Q: What does MS2 give for CaLa₃InSnGe₄ (Pm, no. 6) (remark: doubtful: it includes the strain energy of another functional's geometry)?
A: The alloy formation enthalpy from the P4/m parent compounds La₄InSnGe₄ and Ca₄InSnGe₄ is -5.114 meV per atom.